Computed values

SiO2 on Si(001) (model 2), mean line of the regular Si atoms inside the Si in a stack / PBEsol ΔSCF on HSE06 geometries (remark: one small model of the interface) / Si 2p binding energy relative to the Si valence band maximum, calibrated to one measured line 99.61 eV
a-HfO2/a-SiO2 between TiN(001) electrodes with 1.7 extra O atoms per nm², Si atom (bonded to 3 O at 1.60 to 1.61 Å and 1 F at 1.63 Å; bonded to the added F; 3.6 Å into the amorphous SiO2 from the electrode's outer plane) at F on O's site (2.1 Å into the amorphous SiO2 from the electrode's outer plane) in a stack / r2SCAN ΔSCF (remark: atoms' shifts narrowly missed their lab check; one small model of the interface; the oxide's binding energies are probably too high) / XPS binding energy of Si 2p with respect to the Fermi level, calibrated to a single experimental line 104.32 eV
(010)-oriented monoclinic HfO2 between two (001)-oriented TiN electrodes with O added at an areal density of 7.5 nm⁻², added Si atom (bonded to 5 O at 1.71 to 1.78 Å; 3.4 Å into the monoclinic HfO2(010) from the electrode's outer plane) at Si on Hf's site (3.4 Å into the monoclinic HfO2(010) from the electrode's outer plane) in a stack / r2SCAN ΔSCF (remark: atoms' shifts narrowly missed their lab check; one small model of the interface; the oxide's binding energies are probably too high) / XPS binding energy of Si 2p with respect to the Fermi level, calibrated to a single experimental line 102.95 eV
SiO2 on 3C-SiC(001), mean line of the regular Si atoms inside the amorphous SiO2 in a stack / HSE06 ΔSCF (remark: one small model of the interface; includes this model's interface dipole) / core-level Si 2p binding energy (from the valence band maximum of 3C-SiC, calibrated to one measured line) 101.64 eV
Si3N4 capped with SiO2, mean line of the regular Si atoms inside the amorphous Si3N4 in a stack / PBEsol ΔSCF on HSE06 geometries (remark: one small model of the interface) / Si 2p BE vs. amorphous Si3N4 VBM (calibrated to one measured line) 101.09 eV
β-Ga2O3(-201) capped with amorphous SiO2, mean line of the regular Si atoms inside the amorphous SiO2 in a stack / PBEsol ΔSCF on HSE06 geometries (remark: one small model of the interface) / core-level Si 2p binding energy (from the valence band maximum of β-Ga2O3, calibrated to one measured line) 101.11 eV
amorphous SiO2 sandwiched between TiN(001) electrodes with 1.7 additional O atoms/nm², Si atom (bonded to 4 O at 1.60 to 1.63 Å; 4.6 Å into the amorphous SiO2 from the electrode's outer plane) in a stack / r2SCAN ΔSCF (remark: atoms' shifts narrowly missed their lab check; one small model of the interface; the oxide's binding energies are probably too high) / XPS binding energy of Si 2p with respect to the Fermi level, calibrated to a single experimental line 103.88 eV
HfO2/nitrided-SiO2 gate stack on Si(001), mean line of the regular Si atoms inside the amorphous SiO2 on the channel's upper face in a stack / r2SCAN ΔSCF on HSE06 geometries (remark: one small model of the interface; includes this model's interface dipole) / Si 2p binding energy relative to the Si valence band maximum, calibrated to one measured line 103.01 eV
sandwich of non-crystalline SiO2 between tungsten (110) slabs enriched in oxygen by 1.8 atoms per nm², Si atom (bonded to 4 O at 1.60 to 1.65 Å; 3.3 Å into the amorphous SiO2 from the electrode's outer plane) in a stack / r2SCAN ΔSCF (remark: atoms' shifts narrowly missed their lab check; one small model of the interface; the stack has a lower, rebuilt form; the oxide's binding energies are probably too high) / XPS binding energy of Si 2p with respect to the Fermi level, calibrated to a single experimental line 103.10 eV